[PET-OMat-S (machine-learned potential)] Pb3ZnS4 (space group P-43m) (remark: without LO-TO splitting): highest Γ-point phonon frequency = 257 cm⁻¹
[optPBE-vdW] Hg2BeSTe2 (space group I-4m2, #119) (remark: without LO-TO splitting): highest Γ-point phonon frequency = 423 cm⁻¹
[MACE-MPA-0 (machine-learned potential)] Ba2TeSe2 (space group I4/mmm, #139) (remark: without LO-TO splitting): highest Γ-point phonon frequency = 172 cm⁻¹
[SevenNet-l3i5 (machine-learned potential)] KAuBa2Sb2 (space group P-6m2, #187) (remark: without LO-TO splitting): highest Γ-point phonon frequency = 109 cm⁻¹
[PET-MAD-S 1.6 (machine-learned potential)] BaSrHg2Sb2 (space group P-3m1, #164) (remark: without LO-TO splitting): highest Γ-point phonon frequency = 108 cm⁻¹
[DFT (PBEsol)] Nb2WGe2 (space group P4/mbm, #127) (remark: without LO-TO splitting): highest Γ-point phonon frequency = 306 cm⁻¹
[MACE-MPA-0 (machine-learned potential)] Ti3Pd13 (space group P-6m2, #187) (remark: without LO-TO splitting): highest Γ-point phonon frequency = 216 cm⁻¹
[PET-OMAD-S (machine-learned potential)] KPb3 (space group R-3m) (remark: without LO-TO splitting): highest Γ-point phonon frequency = 129 cm⁻¹
[PET-OMAD-S (machine-learned potential)] Hg2SiGe2 (space group Cm, #8) (remark: without LO-TO splitting): highest Γ-point phonon frequency = 374 cm⁻¹
[SevenNet-l3i5 (machine-learned potential)] BaGeTeO6 (space group P-6c2, #188) (remark: without LO-TO splitting): highest Γ-point phonon frequency = 690 cm⁻¹
[MACE-MPA-0 (machine-learned potential)] Co3Ni3Al5Ge (space group Cmm2) (remark: without LO-TO splitting): highest Γ-point phonon frequency = 356 cm⁻¹
[PET-MAD-S 1.6 (machine-learned potential)] Nb4N3 (space group Cmmm) (remark: without LO-TO splitting): highest Γ-point phonon frequency = 581 cm⁻¹
[r2SCAN meta-GGA] Mn3FeNi4 (space group P4/mmm, #123) (remark: without LO-TO splitting): highest Γ-point phonon frequency = 272 cm⁻¹
[rev-vdW-DF2] SnGe3Se3Te (space group Pm, #6) (remark: without LO-TO splitting): highest Γ-point phonon frequency = 208 cm⁻¹
[PET-MAD-S 1.6 (machine-learned potential)] Pt5LiAg2 (space group I4/mmm, #139) (remark: without LO-TO splitting): highest Γ-point phonon frequency = 391 cm⁻¹
[PET-OMat-S (machine-learned potential)] NbTiSn2Se8 (space group C2/m, #12) (remark: without LO-TO splitting): highest Γ-point phonon frequency = 244 cm⁻¹
[PET-MAD-S 1.6+D3(BJ) (machine-learned potential)] Li2MgCdF6 (space group P4/mmm) (remark: without LO-TO splitting): highest Γ-point phonon frequency = 646 cm⁻¹
[HSE06 hybrid DFT] Mo6SnPb (space group P4/mmm, #123) (remark: without LO-TO splitting): highest Γ-point phonon frequency = 255 cm⁻¹
[rVV10] C3S8 (space group P-1), at 3 GPa (remark: without LO-TO splitting): highest Γ-point phonon frequency = 1405 cm⁻¹
[DFT (PBEsol)] KNaTa2O6 (space group Amm2, #38), -1.5% equibiaxial strain in (100) (remark: without LO-TO splitting): highest Γ-point phonon frequency = 862 cm⁻¹
[DFT (PBEsol)] CaNa2I4 (space group C2/m, #12) (remark: without LO-TO splitting): highest Γ-point phonon frequency = 196 cm⁻¹
[GFN1-xTB (tight binding)] RuRh8 (space group I4/mmm) (remark: without LO-TO splitting): highest Γ-point phonon frequency = 193 cm⁻¹
[HISS] LiSc4Ru2 (space group R-3m, #166) (remark: without LO-TO splitting): highest Γ-point phonon frequency = 423 cm⁻¹
[PET-OMat-S (machine-learned potential)] Mo10Si6C (space group P-31m, #162) (remark: without LO-TO splitting): highest Γ-point phonon frequency = 532 cm⁻¹
[r2SCAN meta-GGA] CoPtCu2Al4 (space group P4mm) (remark: doubtful: it relaxed to a cell whose proportions differ from the given one's by over 8%; without LO-TO splitting): highest Γ-point phonon frequency = 410 cm⁻¹
[PET-OMat-S+D3(BJ) (machine-learned potential)] CH2As4 (space group P1, #1) (remark: doubtful: it relaxed to a cell whose proportions differ from the given one's by over 8%; without LO-TO splitting): highest Γ-point phonon frequency = 2995 cm⁻¹
[DFT (PBEsol)] ZnHgSSe (space group P3m1, #156) (remark: without LO-TO splitting): highest Γ-point phonon frequency = 296 cm⁻¹
[PET-OMat-S (machine-learned potential)] V11Mn (space group Immm, #71) (remark: without LO-TO splitting): highest Γ-point phonon frequency = 279 cm⁻¹
[MACE-MPA-0 (machine-learned potential)] Ru3CuCo3 (space group R3m, #160) (remark: without LO-TO splitting): highest Γ-point phonon frequency = 219 cm⁻¹
[PET-OMat-S (machine-learned potential)] In4BNSb4 (space group R3m) (remark: without LO-TO splitting): highest Γ-point phonon frequency = 505 cm⁻¹
[PET-OMat-S (machine-learned potential)] SrNiPdSi (space group P63mc, #186) (remark: without LO-TO splitting): highest Γ-point phonon frequency = 312 cm⁻¹
[DFT (PBEsol)] Ta3Ru4Ti (space group I4/mmm) (remark: without LO-TO splitting): highest Γ-point phonon frequency = 262 cm⁻¹